Formula  Symmetry  Case  Theory  Remark  Result
TiAuCuIn  F-43m  (110) surface, 6.8 Å film  DFT-r2SCAN  -  surface energy σ 1.3 J m-2
Ba2In2P4Sr  C2/m, no. 12  -  DFT-PBEsol  -  V/N 27 Å^3/atom
GaHf2N  P63/mmc, no. 194  -  rev-vdW-DF2  doubtful: it includes the strain energy of another functional's geometry  heat of formation -1.3 eV atom⁻¹
MnO8RuSr4  Cmmm, no. 65  -  sX-LDA  not the ground state  largest on-site spin moment 3.933 μ_B
AsBi2Ni4P3Sb2  P1, no. 1  -  DFT-HSE06  doubtful: it includes the strain energy of another functional's geometry  energy of mixing ΔE_mix (reference states: Ni2BiSbAs2 and Ni2BiSbP2, both in space group P21) 7.599 meV atom⁻¹
CdHg2MgSe4  P4mm, no. 99  -  DFT-HSE06  -  N(E) within ~0.4 eV of E_F 0.232 states/eV per atom
MnCo3Ga4  P4/mmm  -  WC  -  N(E) within ~0.2 eV of E_F 0.420 states/eV per atom; spin polarisation of the electronic states near the Fermi level 0.47 %; largest on-site spin moment 2.511 μ_B
C2F2N2SSeSn2  Pmn21, no. 31  -  r²SCAN+rVV10  -  electron band mass 0.93 m_0
ordered Ba0.5Ca1.5Ge(110) slab  Pmc21, no. 26  thickness t = 4.3 Å  DFT-HSE06  -  surface energy σ 0.6 J m-2
Pt16BiSb  C2/m  -  WC  -  calculated band gap 0.0 eV
Y5Si3  P63/mcm  Ti substituting for Si, 1 in 12  DFT-r2SCAN  -  lattice constant a 8.497 Å; lattice parameter c 6.377 Å; average distance from the dopant site to its 11 nearest neighbors 3.207 Å; ΔV_atom/V_atom 1.025 %
Zn2Al3  P-3m1  (10-10) surface, 9.7 Å film  PET-OMAD-S (machine-learned potential)  -  surface energy σ 1.0 J m-2
FeTa5  P4/mmm, no. 123  -  EAM (force field)  -  c44 77.10 GPa; Poisson's ratio (Voigt–Reuss–Hill average) 0.345; longitudinal sound speed in the polycrystalline material 3.977 km s⁻¹; transverse elastic wave velocity in the polycrystal 1.933 km s⁻¹; Debye temperature Θ_D from the average sound velocity 253.2 K
Ga2Ru8Ta5Zr  P2/m, no. 10  -  DFT-PBEsol  -  heat of formation -0.5 eV atom⁻¹
CuP4  -  (010) film, ca. 7 Å thick, outermost phosphorus exchanged for antimony  DFT-PBEsol  -  vacuum work function 4.3 eV
Al3Nb2Zn(10-10) slab  P63/mmc, no. 194  thickness t = 8.9 Å  DFT-HSE06  doubtful: it includes the strain energy of another functional's geometry  surface energy σ 2.0 J m-2
Si  Ia-3  Cd substituting for Si, 1 in 64  rev-vdW-DF2  doubtful: it includes the strain energy of another functional's geometry  ΔE_sub 1.4 eV
Au8Hf2Zn  C2/m, no. 12  -  r²SCAN+SOC  -  N(E) within ~0.4 eV of E_F 0.295 states/eV per atom
MgCu2O3  Pmmn  (010) surface, 14.0 Å film  LDA+U  -  N(E) within ~0.2 eV of E_F 0.472 states/eV per atom
SSe2TeZn4  I-42m, no. 121  -  Stillinger-Weber (force field)  -  compression modulus 76 GPa
Al2Ga4P3Sb3  P3m1, no. 156  Zn substitutional on Ga (Zn_Ga) (site 4 of 4), 1 in every 12 substituted  DFT-r2SCAN  doubtful  ΔE_sub 0.1 eV
Ge3Ni5Pd  Amm2, no. 38  -  optB86b-vdW  -  N(E) within ~0.4 eV of E_F 0.423 states/eV per atom
AgAlCaY(110) slab  F-43m, no. 216  thickness t = 12.8 Å  DFT (LDA)  -  N(E) within ~0.2 eV of E_F 0.818 states/eV per atom
Cd4Mg3O8Zn  P1, no. 1  -  DFT-PBEsol  -  heat of formation -1.7 eV atom⁻¹